{"formula": "hexagonal MoRu", "sg": "No. 187", "case": "neutral molybdenum on the ruthenium site (Mo(Ru)), 36-atom cell, Mo-rich", "xc": "DFT-PBE", "energy of formation [eV]": 0.96}
{"formula": "orthorhombic Mn3Fe3Ge2", "sg": "No. 38", "case": "neutral interstitial carbon (C(i)), 32-atom cell, from the pure elements", "xc": "PET-OMat-S (machine-learned potential)", "energy of formation [eV]": -0.02}
{"formula": "trigonal InGaAlN3", "sg": "No. 156", "case": "neutral vacant aluminum site (Va(Al)) (site 1 of 2), 36-atom cell, from the pure elements", "xc": "PET-OMat-S (machine-learned potential)", "energy of formation [eV]": 8.17}
{"formula": "HfSiO4", "sg": "I41/amd", "case": "neutral Si vacancy, 36-atom cell, from the pure elements", "xc": "r2SCAN+D3(BJ)", "remark": "doubtful: it includes the strain energy of another functional's geometry", "energy of formation [eV]": 16.09}
{"formula": "tetragonal Mg4AlNbO8", "sg": "No. 82", "case": "neutral interstitial hydrogen (H(i)), 28-atom cell, from the pure elements", "xc": "SCAN", "remark": "doubtful: it includes the strain energy of another functional's geometry", "energy of formation [eV]": 1.47}
{"formula": "trigonal TiTaNb2N4", "sg": "No. 156", "case": "neutral vacant nitrogen site (Va(N)) (next to 3 Ta and 3 Ti), under +1.5% of biaxial strain in the (0001) plane, 32-atom cell, from the pure elements", "xc": "DFT-r2SCAN", "energy of formation [eV]": 3.20}
{"formula": "tetragonal HfWSn2Si4O16", "sg": "No. 115", "case": "neutral hafnium on the silicon site (Hf(Si)) (site 2 of 3), 24-atom cell, from the pure elements", "xc": "PET-OMAD-S (machine-learned potential)", "energy of formation [eV]": -0.36}
{"formula": "monoclinic InGa3Al2N6", "sg": "No. 8", "case": "neutral vacant aluminum site (Va(Al)) (site 1 of 2), 36-atom cell, from the pure elements", "xc": "PET-OMat-S+D3(BJ) (machine-learned potential)", "energy of formation [eV]": 9.62}
{"formula": "SnSi4", "sg": "Cm", "case": "neutral Si vacancy (site 5 of 8), 30-atom cell, Si-rich", "xc": "SCAN", "remark": "doubtful: it includes the strain energy of another functional's geometry", "energy of formation [eV]": 3.69}
{"formula": "rhombohedral HfTiC2", "sg": "No. 166", "case": "neutral vacant hafnium site (Va(Hf)), 28-atom cell, from the pure elements", "xc": "DFT-PBEsol", "remark": "doubtful: it includes the strain energy of another functional's geometry", "energy of formation [eV]": 9.32}
{"formula": "monoclinic SnSi4Ge5", "sg": "No. 8", "case": "neutral vacant germanium site (Va(Ge)) (next to 4 Si), 30-atom cell, from the pure elements", "xc": "DFT-PBEsol", "remark": "doubtful", "energy of formation [eV]": 1.83}
{"formula": "beta-MgCl2", "sg": "P-3m1", "case": "neutral Li interstitial, 27-atom cell, Mg-rich", "xc": "DFT (LDA)", "remark": "doubtful: it includes the strain energy of another functional's geometry", "energy of formation [eV]": 1.25}
{"formula": "tetragonal CuAgBr2", "sg": "No. 115", "case": "neutral vacant bromine site (Va(Br)), 32-atom cell, from the pure elements", "xc": "PET-OMat-S (machine-learned potential)", "energy of formation [eV]": 1.73}
{"formula": "Mn5Si3-type pentaniobium trisilicide", "case": "neutral interstitial niobium (Nb(i)), 32-atom cell, Si-rich", "xc": "DFT-PBE", "energy of formation [eV]": 3.71}
{"formula": "tetragonal Ba2IrO4", "sg": "No. 139", "case": "neutral interstitial barium (Ba(i)), 35-atom cell, from the pure elements", "xc": "r2SCAN+D3(BJ)-ATM", "energy of formation [eV]": 1.85}
{"formula": "HfTiSi2O8", "sg": "Cmmm", "case": "neutral F interstitial, 24-atom cell, from the pure elements", "xc": "SevenNet-l3i5 (machine-learned potential)", "energy of formation [eV]": 0.49}
{"formula": "trigonal CuSi2P3", "sg": "No. 156", "case": "neutral vacant copper site (Va(Cu)), 24-atom cell, from the pure elements", "xc": "PET-MAD-S 1.6 (machine-learned potential)", "energy of formation [eV]": 1.04}
{"formula": "2H-molybdenum disulfide", "sg": "No. 194", "case": "neutral vacant sulfur site (Va(S)), 24-atom cell, S-rich", "xc": "DFT (LDA)", "remark": "doubtful: it includes the strain energy of another functional's geometry", "energy of formation [eV]": 3.49}
{"formula": "orthorhombic Si5C", "sg": "No. 44", "case": "neutral carbon on the silicon site (C(Si)) (next to 2 C), 30-atom cell, Si-rich", "xc": "DFT (LDA)", "remark": "doubtful: it includes the strain energy of another functional's geometry", "energy of formation [eV]": 2.94}
{"formula": "ZrTiN2", "sg": "R-3m", "case": "neutral Zr-on-Ti antisite, 28-atom cell, from the pure elements", "xc": "DFT (LDA)", "remark": "doubtful: it includes the strain energy of another functional's geometry", "energy of formation [eV]": -0.25}
{"formula": "orthorhombic V6O7F5", "sg": "No. 38", "case": "neutral vacant oxygen site (Va(O)) (site 1 of 3), 36-atom cell, from the pure elements", "xc": "DFT-PBEsol", "energy of formation [eV]": 5.36}
{"formula": "Sn3S2Se", "sg": "P-3m1", "case": "neutral Sn-on-S antisite, 24-atom cell, from the pure elements", "xc": "DFT (LDA)", "remark": "doubtful", "energy of formation [eV]": 2.07}
{"formula": "SnGe3", "sg": "P63mc", "case": "neutral Sn interstitial, 32-atom cell, Sn-rich", "xc": "PBE+D3(BJ)", "remark": "doubtful: it includes the strain energy of another functional's geometry", "energy of formation [eV]": 1.97}
{"formula": "tungsten disulfide", "case": "neutral vacant sulfur site (Va(S)) in a sheet, 36-atom cell, W-rich", "xc": "PET-OMat-S (machine-learned potential)", "energy of formation [eV]": 1.75}